crystal	space group	system	experimental value	functional	result
Ba2InGaO5	Imma, orthorhombic	-	-	r²SCAN	bulk modulus B 111 GPa
Cu3Pb	P63/mmc, hexagonal	(10-10)-oriented surface	-	r²SCAN	ΔE_H2O* (r2SCAN) -0.32 eV; ΔE_NH3* (r2SCAN) -0.57 eV; r2SCAN adsorption energy difference (H2O minus NH3) 0.255 eV
YZrCo6	R3m, rhombohedral	-	-	r²SCAN	mean atomic volume 14.0 Å³ per atom
Ba2SrTeO6	C2/m	-	-	HSE	computed lowest direct bandgap 5.48 eV; theoretical density 6.15 g/cm³; energy relative to the most stable decomposition products -42 meV atom⁻¹
Y7InCr8Te8O48	P-1, triclinic	-	-	r2SCANh	highest magnetic moment on any atom 2.43 Bohr magnetons; saturation magnetisation μ_0M_s 0.00 T; E(lowest non-FM order) − E(FM) -5 meV per magnetic atom
Li4Ni2Si3O10	C2/c, monoclinic	-	-	r2SCAN+U	mean atomic volume 10.6 Å³ per atom
CdZn7O8	Cm, monoclinic	(023)-oriented surface	-	r²SCAN	E_surf 1.08 J/m2
RbYS2	R-3m, rhombohedral	phosphorus substitutional on sulfur	-	the study of a defect (r2SCAN+rVV10, against HSE06's band edges)	classical barrier for nonradiative carrier capture 0.81 eV; acceptor-related emission peak energy 1.35 eV; mid-gap defect formation energy in the most favourable chemical-potential limit 1.34 eV
Sr6HfO8	Fm-3m	-	-	r2SCAN+U ΔSCF, scaled to measurement	estimated E_abs (Ce³⁺, lowest 4f→5d) 2.65 eV
Hf2ZrC3	P-3m1	-	-	r²SCAN	theoretical density 10.56 g/cm³; energy relative to the most stable decomposition products 3 meV atom⁻¹; energy of cohesion 7.93 eV per atom; electronic DOS g(EF) 0.12 per eV per atom
Bi2O2(SeO4)	C2/c, monoclinic	-	-	HSE	net magnetization 0.00 μ_B/atom
iridium diphosphide (IrP2)	P21/c, monoclinic	-	optical gap = 1.0 eV (arsenopyrite, powder, 295 K, approximate, diffuse reflectance)	HSE	computed lowest direct bandgap 2.15 eV; bandgap calculated with spin–orbit coupling (SOC) 1.19 eV
LiSr2MgSn2	P21/c, monoclinic	-	-	r²SCAN	bulk modulus B 35 GPa
alpha-cristobalite germanium(IV) oxide	P41212, tetragonal	-	GeO2 (rutile, P42/mnm): band gap = 4.68 eV	QSGW	minimum direct band gap (QSGW) 8.45 eV
Cs(NO3)2	C2/c, monoclinic	(20-1)-oriented surface	-	r²SCAN	E_surf 0.09 J/m2
Li3TlCl6	R3	-	-	r²SCAN	theoretical density 3.42 g/cm³; energy relative to the most stable decomposition products 11 meV atom⁻¹; energy of cohesion 3.04 eV per atom